With DD-RSH-CAM, we obtain for orthorhombic BaHN (#63) a calculated bandgap energy of 3.19 eV.
With PBEsol+SOC, we obtain for MoSi2-type Au2Al (I4/mmm) a volume per atom of 16.0 Å^3/atom.
With HSE06 hybrid DFT, we obtain for orthorhombic Au3Zn2Al (#65) a volume per atom of 16.0 Å^3/atom.
With PBEsol+DMFT, we obtain for tetragonal ordered Ta2.5Nb0.5C2 (#83) a calculated bandgap energy of 0.00 eV.